Simulation summary

Task: estimate the r2SCAN result for CdPt3O6 in No. 65.
Answer: Pugh ratio (K/G) 2.85, longitudinal elastic wave velocity (v_l) 5.36 km/s, shear wave velocity 2.62 km/s, Debye velocity 2.94 km/s, Debye characteristic temperature 386 K and minimum lattice thermal conductivity κ_min 1.1 W/mK

Task: estimate the r2SCAN result for calcium tetrafluoroborate in No. 12.
Answer: Pugh ratio (K/G) 1.05, longitudinal elastic wave velocity (v_l) 3.35 km/s, shear wave velocity 2.17 km/s, Debye velocity 2.38 km/s, Debye characteristic temperature 303 K and minimum lattice thermal conductivity κ_min 0.78 W/mK

Task: estimate the r2SCAN result for perovskite potassium metatantalate.
Answer: Pugh ratio (K/G) 1.55, longitudinal elastic wave velocity (v_l) 7.46 km/s, shear wave velocity 4.40 km/s, Debye velocity 4.87 km/s, Debye characteristic temperature 621 K and minimum lattice thermal conductivity κ_min 1.7 W/mK
Experimentally, it has a Debye temperature of 594 K (cubic perovskite, from elastic constants, low-temperature limit).

Task: estimate the r2SCAN result for IrAu8 in No. 139 (remark: metallic, and in good metals electrons carry most of the heat).
Answer: Pugh ratio (K/G) 9.97, longitudinal elastic wave velocity (v_l) 3.18 km/s, shear wave velocity 0.95 km/s, Debye velocity 1.08 km/s, Debye characteristic temperature 125 K and minimum lattice thermal conductivity κ_min 0.43 W/mK

Q: What does r2SCAN+rVV10 give for rock-salt mercury(II) telluride (remark: metallic, and in good metals electrons carry most of the heat)?
A: The Pugh ratio (K/G) is 3.05, the longitudinal elastic wave velocity (v_l) is 2.92 km/s, the shear wave velocity is 1.39 km/s, the Debye velocity is 1.57 km/s, the Debye characteristic temperature is 155 K and the minimum lattice thermal conductivity κ_min is 0.35 W/mK.
Measurements on HgTe (F-43m) find a longitudinal speed of sound of 2.76 km/s (298 K). Measurements on HgTe (sphalerite, F-43m) find a Debye temperature of 141 K.

Q: What does r2SCAN give for Sr3Al4Ge2 in No. 189 (remark: metallic, and in good metals electrons carry most of the heat)?
A: The Pugh ratio (K/G) is 1.67, the longitudinal elastic wave velocity (v_l) is 4.78 km/s, the shear wave velocity is 2.76 km/s, the Debye velocity is 3.06 km/s, the Debye characteristic temperature is 316 K and the minimum lattice thermal conductivity κ_min is 0.69 W/mK.

Q: What does r2SCAN give for Y3ZnIn2 in No. 164 (remark: metallic, and in good metals electrons carry most of the heat)?
A: The Pugh ratio (K/G) is 2.02, the longitudinal elastic wave velocity (v_l) is 4.16 km/s, the shear wave velocity is 2.27 km/s, the Debye velocity is 2.53 km/s, the Debye characteristic temperature is 257 K and the minimum lattice thermal conductivity κ_min is 0.56 W/mK.

Task: estimate the r2SCAN result for TaW4Ge2Si8 in I4/mmm (remark: metallic, and in good metals electrons carry most of the heat).
Answer: Pugh ratio (K/G) 1.18, longitudinal elastic wave velocity (v_l) 6.72 km/s, shear wave velocity 4.24 km/s, Debye velocity 4.67 km/s, Debye characteristic temperature 578 K and minimum lattice thermal conductivity κ_min 1.5 W/mK

Task: estimate the r2SCAN result for Rb2Al2Si3O10 in No. 43.
Answer: Pugh ratio (K/G) 1.31, longitudinal elastic wave velocity (v_l) 4.53 km/s, shear wave velocity 2.79 km/s, Debye velocity 3.08 km/s, Debye characteristic temperature 368 K and minimum lattice thermal conductivity κ_min 0.91 W/mK

Q: What does r2SCAN give for ScZr2Au in No. 71 (remark: metallic, and in good metals electrons carry most of the heat)?
A: The Pugh ratio (K/G) is 2.35, the longitudinal elastic wave velocity (v_l) is 4.22 km/s, the shear wave velocity is 2.20 km/s, the Debye velocity is 2.46 km/s, the Debye characteristic temperature is 266 K and the minimum lattice thermal conductivity κ_min is 0.63 W/mK.

Q: What does r2SCAN give for La4Cu2O in No. 139 (remark: metallic, and in good metals electrons carry most of the heat)?
A: The Pugh ratio (K/G) is 2.81, the longitudinal elastic wave velocity (v_l) is 3.79 km/s, the shear wave velocity is 1.86 km/s, the Debye velocity is 2.09 km/s, the Debye characteristic temperature is 211 K and the minimum lattice thermal conductivity κ_min is 0.48 W/mK.

Task: estimate the r2SCAN result for Y4C2F in No. 74 (remark: metallic, and in good metals electrons carry most of the heat).
Answer: Pugh ratio (K/G) 1.62, longitudinal elastic wave velocity (v_l) 5.53 km/s, shear wave velocity 3.22 km/s, Debye velocity 3.57 km/s, Debye characteristic temperature 398 K and minimum lattice thermal conductivity κ_min 0.94 W/mK

Task: estimate the r2SCAN result for scheelite-type sodium metaperiodate in No. 88.
Answer: Pugh ratio (K/G) 1.86, longitudinal elastic wave velocity (v_l) 3.71 km/s, shear wave velocity 2.07 km/s, Debye velocity 2.31 km/s, Debye characteristic temperature 285 K and minimum lattice thermal conductivity κ_min 0.75 W/mK

Q: What does r2SCAN give for Mg8Sn3Si in No. 221?
A: The Pugh ratio (K/G) is 1.24, the longitudinal elastic wave velocity (v_l) is 5.57 km/s, the shear wave velocity is 3.48 km/s, the Debye velocity is 3.83 km/s, the Debye characteristic temperature is 392 K and the minimum lattice thermal conductivity κ_min is 0.82 W/mK.

Task: estimate the r2SCAN result for Ca3Cu7Al2 in No. 166 (remark: metallic, and in good metals electrons carry most of the heat).
Answer: Pugh ratio (K/G) 2.63, longitudinal elastic wave velocity (v_l) 4.83 km/s, shear wave velocity 2.43 km/s, Debye velocity 2.72 km/s, Debye characteristic temperature 318 K and minimum lattice thermal conductivity κ_min 0.83 W/mK

Q: What does r2SCAN give for Pd2Ag5 in No. 12 (remark: metallic, and in good metals electrons carry most of the heat)?
A: The Pugh ratio (K/G) is 3.25, the longitudinal elastic wave velocity (v_l) is 4.02 km/s, the shear wave velocity is 1.88 km/s, the Debye velocity is 2.12 km/s, the Debye characteristic temperature is 247 K and the minimum lattice thermal conductivity κ_min is 0.67 W/mK.

Task: estimate the r2SCAN+rVV10 result for C8H6ClF3N2O4 in No. 2.
Answer: Pugh ratio (K/G) 2.77, longitudinal elastic wave velocity (v_l) 3.32 km/s, shear wave velocity 1.64 km/s, Debye velocity 1.84 km/s, Debye characteristic temperature 250 K and minimum lattice thermal conductivity κ_min 0.76 W/mK

Task: estimate the r2SCAN+rVV10 result for C2H4N2O4 in No. 2.
Answer: Pugh ratio (K/G) 2.43, longitudinal elastic wave velocity (v_l) 3.72 km/s, shear wave velocity 1.92 km/s, Debye velocity 2.15 km/s, Debye characteristic temperature 304 K and minimum lattice thermal conductivity κ_min 0.95 W/mK

Task: estimate the r2SCAN result for LaMg6Ga2 in P4/mmm (remark: metallic, and in good metals electrons carry most of the heat).
Answer: Pugh ratio (K/G) 1.42, longitudinal elastic wave velocity (v_l) 5.26 km/s, shear wave velocity 3.17 km/s, Debye velocity 3.50 km/s, Debye characteristic temperature 368 K and minimum lattice thermal conductivity κ_min 0.80 W/mK

Task: estimate the r2SCAN result for thallium triborate in No. 15.
Answer: Pugh ratio (K/G) 1.53, longitudinal elastic wave velocity (v_l) 4.90 km/s, shear wave velocity 2.89 km/s, Debye velocity 3.21 km/s, Debye characteristic temperature 431 K and minimum lattice thermal conductivity κ_min 1.2 W/mK

Q: What does r2SCAN give for BaBiO(AsO4) in No. 2?
A: The Pugh ratio (K/G) is 1.56, the longitudinal elastic wave velocity (v_l) is 3.36 km/s, the shear wave velocity is 1.98 km/s, the Debye velocity is 2.19 km/s, the Debye characteristic temperature is 252 K and the minimum lattice thermal conductivity κ_min is 0.61 W/mK.

Q: What does r2SCAN give for Sc3Pd2Si3 in No. 63 (remark: metallic, and in good metals electrons carry most of the heat)?
A: The Pugh ratio (K/G) is 1.93, the longitudinal elastic wave velocity (v_l) is 6.36 km/s, the shear wave velocity is 3.52 km/s, the Debye velocity is 3.92 km/s, the Debye characteristic temperature is 454 K and the minimum lattice thermal conductivity κ_min is 1.1 W/mK.

Q: What does r2SCAN give for Dy3CuSnS7 in No. 173?
A: The Pugh ratio (K/G) is 2.11, the longitudinal elastic wave velocity (v_l) is 4.29 km/s, the shear wave velocity is 2.32 km/s, the Debye velocity is 2.58 km/s, the Debye characteristic temperature is 278 K and the minimum lattice thermal conductivity κ_min is 0.65 W/mK.

Task: estimate the r2SCAN result for Mg14GaBi in No. 38 (remark: metallic, and in good metals electrons carry most of the heat).
Answer: Pugh ratio (K/G) 2.33, longitudinal elastic wave velocity (v_l) 4.78 km/s, shear wave velocity 2.50 km/s, Debye velocity 2.80 km/s, Debye characteristic temperature 294 K and minimum lattice thermal conductivity κ_min 0.68 W/mK